Computed values

1. V_Zr in free-standing monolayer 1T-ZrSe$_{2}$: r2SCAN+rVV10 + spin-orbit coupling (remark: one charge is never the lowest in HSE06 (negative U); such values missed their lab check) (0/-) level relative to the valence band maximum 0.68 eV, (0/-) level's depth below the conduction band minimum 0.00 eV, (0/-1) charge transition level relative to the vacuum level -5.15 eV, (-/2-) level relative to the valence band maximum 0.40 eV, (-/2-) level's depth below the conduction band minimum 0.28 eV, (-1/-2) charge transition level relative to the vacuum level -5.43 eV
2. Al$_{3}$V (space group I4/mmm, tetragonal), jump of one host Al atom into a neighboring Al vacancy, 2.78 Å jump with fractional vector -0.5, 0, -0.25, from the 2b Al site to the 4d Al site, D022 structure: GGA-PBEsol (remark: not checked against measurements) forward hop barrier 0.91 eV, saddle-point energy relative to the final state of the forward jump 1.11 eV
3. polar Pca2₁ phase of Hf$_{0.5}$Zr$_{0.5}$O$_{2}$ with 3.12 cat.% Ca and compensating vacancies on 1.56% of O sites, (001) film at +2% biaxial strain, one quasi-random Zr16Hf15CaO63 cell, uniform polarization reversal with the polar and spacer layers swapping roles: r2SCAN+rVV10 transition-state cell volume normalised by the number of cation sites 34.82 Å^3, computed bandgap (at the transition state) 4.01 eV
4. H-terminated Si(100)-(2×1), one H per surface dimer atom, reaction Si-H* + Ru(EtCp)(dmpd) → Si-Ru(dmpd)* + EtCpH (with further changes of bonds; Ru(EtCp)(dmpd) = (2,4-dimethylpentadienyl)(ethylcyclopentadienyl)ruthenium), 1.18 nm² cell: rev-vdW-DF2//r2SCAN+rVV10 (remark: r2SCAN+rVV10 missed its lab check on barriers; a lower path may exist; the saddle covers only part of the step) apparent activation energy relative to the separated reactants 0.96 eV
5. pristine Ru(0001), reaction Ru(C6H6)(chd) → C12H13Ru* + H* (by C-H scission; Ru(C6H6)(chd) = (benzene)(1,3-cyclohexadiene)ruthenium) at a full inhibitor layer of acetic acid (bound by AcOH → C2H3O2* + ½ H2; 7.6 per nm²), less one molecule per cell,, 1.57 nm² cell, gas at 10 Pa: transition-state theory on optB88-vdW//r2SCAN+rVV10 (remark: not checked against measurements; with estimated vibrations) activation energy for reaction out of the adsorbed state from the Arrhenius equation at 250 °C 2.37 eV, decadic logarithm of the rate coefficient in s⁻¹ for reaction out of the adsorbed state at 250 °C -10.0, log10 of the backward rate constant (s⁻¹) at 250 °C 8.9, lg of the reactive collision probability at the surface at 250 °C -22.6
6. SiBrI$_{2}$* → SiBrI* + I* on the Si-terminated C54-TiSi$_{2}$(111) surface: RPBE//rev-vdW-DF2 energy barrier for the surface reaction from the adsorbed initial state 0.03 eV
7. Ge, Mg$_\text{i}$, charge +2: r²SCAN magnesium–germanium distance for the 4 closest germanium neighbors 2.60 Å, Mg–Ge bond-stretching force constant (4 nearest Ge neighbours) 4.1 eV/Å², magnesium–germanium separation for the 5th to 10th closest neighbouring germanium atoms 2.90 Å, bond-stretching force constant k between Mg and its 5th through 10th closest Ge atoms 1.6 eV/Å²
8. polar orthorhombic (Pca21) ZrO$_{2}$ with Ti on 9.38% of the cation sites, stress-free, one quasi-random Zr29Ti3O64 cell: GGA-PBEsol (remark: not checked against measurements) lattice constant a 5.257 Å, b lattice parameter 5.020 Å, c-axis length 5.052 Å